With DFT-PBE, we obtain for CuZr (Cm) (+1.5% (001) biaxial strain, out-of-plane dimension fixed) an average nearest-neighbor distance of 2.684 Å, a shortest Zr–neighbor distance in the first coordination shell of 2.729 Å and a maximum first-shell Zr–neighbour separation r_max of 3.357 Å. With DFT-PBEsol, we obtain for VW₂CN₂ (P3m1) (lattice fixed to that of NbW₂CN₂) an average nearest-neighbor distance of 2.181 Å and an average nearest-neighbor distance at the 6-coordinate V site of 2.190 Å. Calculations on SnSi₃CGe₃ (Pm) (+3% (001) biaxial strain, out-of-plane dimension fixed) with DFT-r2SCAN yield an average nearest-neighbor distance of 2.240 Å, a shortest Sn–neighbor distance in the first coordination shell of 2.280 Å and a maximum first-shell Sn–neighbour separation r_max of 2.280 Å. Calculations on Cs₂AgAsCl₆ (P4/mmm) (lattice fixed to that of Cs₂AgSbCl₆) with DFT-PBEsol yield an average nearest-neighbor distance of 2.770 Å and an average nearest-neighbor distance at the 6-coordinate As site of 2.570 Å.